First-principles data

When the reaction MoHCp(CO)3* → MoHCp(CO)2* + CO* on Mo(110) precovered with 11.4 O per nm² (A = 1.75 nm²) is calculated with r2SCAN+rVV10//rev-vdW-DF2 (remark: the same calculation in rev-vdW-DF2 missed its lab check on clean surfaces' barriers; a bond is so stretched that an adsorbate may be little more than its pieces; it may split as it lands; the layer has a lower arrangement that the search missed), the reaction barrier measured from the adsorbed reactant is 0.48 eV.

We ran LAK on r2SCAN geometries on an O atom (bonded to 3 Ga; 3.44 Å from the defect) at interstitial H (charge +1; as a hydroxyl; nearest metals Ga at 2.4 Å, Ga at 2.5 Å, Ga at 2.9 Å, Ga at 3.1 Å and Zn at 3.3 Å) in gallium zinc oxide (amorphous, 5 Ga per 1 Zn) (remark: such values missed their lab check; a learned potential made the glass) and found that its ¹⁷O QCC (C_Q) is 5.66 MHz.

We ran ωB97M-V/SMD//B3LYP-D4 on the aqueous cleavage of the B-O bond of B(OH)2-OSi(OH)3 (a cluster model of borosilicate glass) by F⁻ (no further explicit waters, etchant at 1 mol/L, associative path) (remark: this method missed its lab check; with so few waters the barrier may be far off) and found that its Δ‡G at 25 °C (greatest increase from the reactants or any preceding local minimum) is 82.4 kJ mol⁻¹ and its log10 k (Eyring, per bond, k in s⁻¹, 25 °C, 1 M etchant) is -1.6.

When bond scission in SiH2F2* yielding SiH2F* + F* on Si-terminated HfSi(210) (axes chosen so that b < c < a) is calculated with harmonic transition-state theory on rev-vdW-DF2 (remark: this method missed its lab check on barriers; no saddle, as the path falls straight to the products), the log10 k_fwd (s⁻¹) at 200 °C is 10.4, the log10 k_fwd (s⁻¹) at 300 °C is 10.8, the log10 k_fwd (s⁻¹) at 400 °C is 11.1, the log10 k_b (s⁻¹ per site, unit coverages) at 300 °C is 9.7 and the log₁₀ of the surface reaction probability per collision from the gas phase at 300 °C is 0.0.

We ran DFT-r2SCAN on an unsupported (11-20) film with a thickness of 1.13 nm, made of MoP (molybdenum phosphide) (space group P-6m2, No. 187) (7 atomic layers thick, top surface covered by an ordered chlorine overlayer at 5.6 atoms nm⁻²) (remark: not checked against measurements; magnetic here, unlike the bulk, perhaps spuriously; the adsorbed atoms are so close that they probably repel and overlap) and found that its adsorption energy per Cl atom relative to ½ Cl2 (negative = bound, no ZPE) is -2.70 eV.

We ran r2SCAN molecular dynamics on one impact of a neutral 25 eV Kr atom on a-SiO2 with 1.4 free OH/nm² (incident along the normal, aimed at a point 0.1 Å from the highest Si atom, on a line that passes 1.28 Å from O at the top and 1.96 Å from H 0.1 Å above the top, slab at 0 K, depths below the host's highest atom, negative above it) (remark: the total energy wasn't well conserved; one trajectory, not a mean; a learned potential made the glass) and found that its E_kin,slab(t = 1.3 fs) is 0.00 eV, its E_kin,slab(t = 10.3 fs) is 0.01 eV, its E_kin,slab(t = 19.3 fs) is 0.12 eV, its E_kin,slab(t = 28.3 fs) is 1.95 eV, its E_kin,slab(t = 40.3 fs) is 7.43 eV and its E_kin,slab(t = 80.8 fs) is 11.77 eV.

We ran binary-encounter-Bethe (BEB) theory on G0W0 levels//ωB97X-D3(BJ) on gaseous BMe2Ph (name: dimethyl(phenyl)borane) (remark: not checked against measurements) and found that its total electron-impact ionization cross section at 70 eV is 22.7 Å², its total electron-impact ionization cross section at 100 eV is 21.9 Å², its total electron-impact ionization cross section at 200 eV is 17.1 Å², its total electron-impact ionization cross section at 500 eV is 9.90 Å² and its total electron-impact ionization cross section at 1000 eV is 5.97 Å².

When W(CH3)6 adsorbed on (112)-oriented, Si-terminated tetragonal WSi2 after prior adsorption of 6.4 Cl atoms/nm² (A = 1.24 nm²) is calculated with RPBE//rev-vdW-DF2 (remark: the same calculation in rev-vdW-DF2 missed its lab check on clean surfaces; the surface itself rearranges; an adsorbed state may be short-lived; only a state on top of the layer, and a chemisorbed one may have been missed; the layer has a lower arrangement that the search missed; may include a further rebuilding of the surface), the adsorption energy (negative values indicate binding) is 0.28 eV.